At the rSCAN level, NiCoSi<sub>4</sub> (P4/mmm) shows a density of states within about 0.4 eV of the Fermi level of 0.173 states/eV per atom. According to DFT (PBEsol), GaInNAs (Pmm2) has a lattice constant a of 3.533 Å, a lattice constant b of 3.856 Å, a lattice constant c of 5.460 Å, a density of 6.106 g/cm³, a mean distance to the nearest neighbour of 2.174 Å and a mean distance from In to its 2 nearest neighbours of 2.224 Å. At the DFT (PBEsol) level, LaYBr3Cl3 (P3) (2 + 2 superlattice) shows a formation energy of -2.25 eV per atom. According to PBE+D3(BJ), a 2D slab of LuLaGeI<sub>2</sub> has a lattice constant a of 4.275 Å, a mean distance to the nearest neighbour of 3.027 Å and a height between the outermost atoms of 7.233 Å. According to DFT (r2SCAN), PtKCsC<sub>2</sub> (P2/c) ((2+2) SL) has a volume of 26.5 Å³ per atom. According to DFT (PBE), NbTaCN (Pmm2) ((3+3) SL) has a volume of 11.2 Å³ per atom. At the optB86b-vdW level, a sheet of WSTe (two layers, parallel, S over W) (remark: doubtful) shows an ionization potential of 3.36 eV. At the SevenNet-0 (machine-learned potential) level, Hf<sub>2</sub>PbBaO<sub>6</sub> (P4/mmm) shows a bulk modulus of 165 GPa. At the HSE06@PBE level, a sheet of MoSe2 (two layers, turned 180°, Se over Se) shows an ionization potential of 5.44 eV. At the DFT (PBE) level, TiPdCdZn (Pmm2) (remark: doubtful: the average over energy may be far from the value at the Fermi level itself, and can even change the other way) shows a density of states within about 0.4 eV of the Fermi level of 0.756 states/eV per atom. At the PBE+D3(BJ) level, CdMgGe<sub>2</sub>As<sub>4</sub> (I-4) ((1+1) SL) shows a volume of 25.1 Å³ per atom. At the PW91 level, KLiClI (R3m) (remark: doubtful: it includes the strain energy of another functional's geometry) shows a formation energy of -1.65 eV per atom. At the PET-OMat-S (machine-learned potential) level, NiPtCoFe (Pmmm) shows a shear modulus (Hill average) of 96.53 GPa, a Young's modulus (Hill average) of 245.3 GPa, a highest zone-centre vibration of the computed cell of 239.5 cm⁻¹, a Poisson's ratio (Hill average) of 0.271, a longitudinal speed of sound in a polycrystal of 4.988 km/s and a transverse speed of sound in a polycrystal of 2.796 km/s. According to DFT (PBEsol), AgNaCl<sub>2</sub> (Pmmn) ((2+2) SL) has a static dielectric constant of 9.1. According to DFT (PBE), ordered AlP<sub>0.75</sub>As<sub>0.25</sub> (Amm2) has a longitudinal speed of sound in a polycrystal of 7.226 km/s, a transverse speed of sound in a polycrystal of 4.123 km/s and an elastic Debye temperature of 490.6 K. At the DFT (r2SCAN) level, Zr2CS MAX phase (P63/mmc) shows a formation energy of -1.59 eV per atom. According to DFT (PBE), GaAlCu<sub>2</sub>Co<sub>2</sub>As<sub>2</sub> (Pm) ((1+1) SL) has a volume of 14.1 Å³ per atom. At the hybrid DFT (HSE06) level, a 2D slab of PtSSe (bilayer, parallel stacking, S over S) shows a calculated smallest direct gap of 1.565 eV. At the PET-OMAD-S (machine-learned potential) level, TaAsP (Pmmn) ((2+2) SL) shows a volume of 15.3 Å³ per atom. At the DFT (PBE) level, PbSnSTe (Pmm2) shows a calculated band gap of 0.00 eV. At the PBE+D3(BJ) level, a 2D slab of InS (bilayer, one layer rotated by 180°, S directly above S) shows a lattice constant a of 3.867 Å, a mean distance to the nearest neighbour of 2.534 Å, a height between the outermost atoms of 14.00 Å and a spacing of the two layers' centres of 8.803 Å. At the DFT (r2SCAN) level, NbZrTa<sub>2</sub>Si<sub>3</sub>Ge (Pm) ((1+1) SL) (remark: doubtful: it includes the strain energy of another functional's geometry) shows a formation energy of -0.32 eV per atom. According to TPSS, a 2D slab of GeSb<sub>2</sub>Te<sub>4</sub> (bilayer, parallel stacking, Te over Te) has a calculated band gap of 0.00 eV. At the SevenNet-l3i5 (machine-learned potential) level, Rb2Au6P2IBr (P3m1) (1 + 1 superlattice) shows a formation energy of -0.37 eV per atom. According to PET-OMat-S (machine-learned potential), ordered Hf<sub>0.5</sub>Ti<sub>0.5</sub>N (P-3m1) has a formation energy of -1.48 eV per atom. According to optB88-vdW, WSeTe (P-6m2) (remark: doubtful: it includes the strain energy of another functional's geometry) has a formation energy of -0.15 eV per atom. According to DFT (PBE), AuPt (P4/mmm) ((1+1) SL) has a density of 19.50 g/cm³, a mean distance to the nearest neighbour of 2.852 Å, a lattice constant a of 2.852 Å, a lattice constant c of 4.104 Å, a mean distance from Pt to its 12 nearest neighbours of 2.869 Å and a mean distance from Au to its 12 nearest neighbours of 2.869 Å. At the HSE06@PBE level, otavite (CdCO3) (R-3c) shows a calculated band gap of 4.67 eV. At the DFT (PBEsol) level, CrAlTa<sub>2</sub>Ti<sub>4</sub>C<sub>4</sub> (P-3m1) ((2+2) SL) shows a net magnetic moment of 0.19 μB per atom. At the PBE+D3(BJ) level, a 2D slab of CaCl<sub>2</sub> (untwisted bilayer, Cl over a subsurface Cl site of the other layer) shows an electron affinity of 2.54 eV. At the PET-OMAD-S (machine-learned potential) level, TaSiC<sub>2</sub> (P6<sub>3</sub>mc) shows a bulk modulus of 203 GPa. According to BLYP, InZnPS (R3m) has a formation energy of -0.56 eV per atom.